Task: estimate the rev-vdW-DF2 result for NH3* on Ru(0001) at an acac precoverage of 2.5 nm⁻² (1.59 nm² cell, acac: acetylacetonate).
Answer: shortest bond from adsorbate N to surface Ru 2.13 Å and N-H bond length within the adsorbate 1.03 Å